MgZr4C3 in R-3m | DFT (r2SCAN) | states at the Fermi level: 0.30 per eV per atom
orthorhombic La2Rh3Sn5 in Ibam | DFT (r2SCAN) | electrons per atom (filled shells, La 5d): 2.2 | band centre from the Fermi level (filled shells, La 5d): -2.33 eV | electrons per atom (filled shells, La 4f): 0.2 | band centre from the Fermi level (filled shells, La 4f): -1.64 eV | electrons per atom (filled shells, Rh 4d): 8.5 | band centre from the Fermi level (filled shells, Rh 4d): -2.42 eV
trigonal CrFe3Sb4 in P-3m1 | DFT (r2SCAN) | net magnetic moment: 0.00 μB per atom
cubic HfZrFeRh in F-43m | r2SCAN+SOC | spin magnetisation: 0.18 T
Ba2CePaO6 in Fm-3m | DFT (r2SCAN) | mean Bader charge (Ba): 1.60 e | mean Bader charge (Ce): 2.08 e | mean Bader charge (Pa): 2.88 e | mean Bader charge (O): -1.36 e
trigonal CsTlThBr6 in P-31c | r2SCAN+rVV10 | volume: 41.2 Å³ per atom
double perovskite Ca2FeWO6 in P2_1/c | r2SCAN+U | sizes of spin moments (with spin-orbit coupling, Fe): 3.44 μB
rhombohedral CsTlGa2Br8 in R-3 | r2SCAN+rVV10 | distance to the next valence band: 0.28 eV